Computed values

formula; space group; system; method; remark; result
Al1 Mn1 V4; P4/mmm; -; PBEsol; -; density of electronic states g(E) within roughly 0.4 eV on either side of the Fermi level 1.129 states/eV per atom
Fe2Co3; -; (0001) film, about 8 Å thick ({111} on the underlying cubic axes); PBEsol+SOC; -; WF 4.42 eV
K3InBr4; I4/mmm; -; BEEF-vdW; -; electron band mass 0.46 m0
Ba1 In5 Rh2 (010); Immm; d_slab = 19.5 Å; r2SCAN+SOC; -; density of electronic states g(E) within roughly 0.2 eV on either side of the Fermi level 0.509 states/eV per atom
Cr5 V3; P4/mmm; neutral vacant Cr site (Va(Cr)) (next to 8 V), 32-site supercell, μ_Cr at the Cr-rich limit; PBEsol; -; formation energy E_f 2.92 eV
Cu3 Ni1; P4/mmm; Mn on the Cu site (Mn(Cu)) (next to 8 Cu and 4 Ni), 1-in-24 replacement; r2SCAN+rVV10; -; "density of electronic states g(E) within roughly 0.4 eV on either side of the Fermi level 0.637 states/eV per atom; spin polarization near EF -22.22 %; net spin magnetisation per cell 5.653 μ_B; largest on-site spin moment 3.760 μ_B"
Co1 Ge2 Hf1 (100); P4/nmm; d_slab = 11.3 Å; PET-OMat-S (machine-learned potential); -; surface formation energy 1.60 J m⁻²
Hf2 N4 Nb1 V1; P3m1; O on the N site (O(N)) (next to 3 Nb and 3 V), 1-in-16 replacement; optB88-vdW; -; density of electronic states g(E) within roughly 0.4 eV on either side of the Fermi level 0.410 states/eV per atom
Br1 O2 Sr1 Tl1 (010); P2_1/m; d_slab = 4.4 Å; MACE-MPA-0 (machine-learned potential); -; surface formation energy 0.35 J m⁻²
Cu1 Ir1 Rh1 Si1; F-43m; Mn on the Cu site (Mn(Cu)), 1-in-8 replacement; HSE06; -; "density of electronic states g(E) within roughly 0.4 eV on either side of the Fermi level 0.227 states/eV per atom; spin polarization near EF -0.01 %; net spin magnetisation per cell 4.736 μ_B; largest on-site spin moment 4.131 μ_B"
Au1 Ga2 La1; Cmcm; -; r2SCAN; -; mean atomic volume 21.0 Å³ per atom
Ga5P3As2; Cm; -; HSE06; -; mean atomic volume 21.4 Å³ per atom
In2GaP2As; I-4m2; Sn substituting for Ga, 1 in 5; PET-OMAD-S (machine-learned potential); -; substitutional energy 0.64 eV
ordered CuI0.75Cl0.25; P-43m; neutral vacant I site (Va(I)), 32-site supercell; PBEsol; -; calculated energy gap between occupied and unoccupied states 0.000 eV
Ba1 Bi1 F2 Sr1 (100); I4mm; d_slab = 4.1 Å; PBEsol; doubtful; density of electronic states g(E) within roughly 0.2 eV on either side of the Fermi level 0.467 states/eV per atom
Ba4 Bi1 I5 (100); Immm; d_slab = 7.7 Å; r2SCAN; -; "average nearest-neighbor distance 3.416 Å; film thickness measured between the outermost atomic centers 5.496 Å; smallest interatomic separation 3.377 Å"
Al3 As2 In1 Sb2 (11-20); R3m; d_slab = 4.3 Å; PBEsol; -; calculated band gap Eg 1.50 eV
tetragonal KNbO3; -; Eu on the K site (Eu(K)), 16.7% Eu substitution; HSE06; doubtful; "net spin magnetisation per cell 6.75 μ_B; largest on-site spin moment 6.848 μ_B"
Pt1 Sn6 Sr2; P-3m1; -; LDA; doubtful: it includes the strain energy of another functional's geometry; ΔEf -0.56 eV/atom
Ag1 C8 Ti7; P4/mmm; far configuration; HSE06; doubtful: it includes the strain energy of another functional's geometry; pair interaction energy (negative = attractive) -0.318 eV
Ag4 Ga1 Sn1; C2/m; neutral vacant Ga site (Va(Ga)), 24-site supercell; HISS; -; density of electronic states g(E) within roughly 0.4 eV on either side of the Fermi level 0.255 states/eV per atom
SrPt2SnAs; P21/m; (100) surface, 9.1 Å film; LDA; doubtful: it includes the strain energy of another functional's geometry; surface formation energy 0.99 J m⁻²
LaZrCu; Cmcm; -; PET-MAD-S 1.6 (machine-learned potential); -; wavenumber of the lowest-lying optical phonon at the Brillouin zone centre (negative if imaginary) 33.59 1/cm
stannite Cu2HgSnTe4; -; Ag on the Cu site (Ag(Cu)), 1-in-8 replacement; HSE06; -; substitutional energy 0.16 eV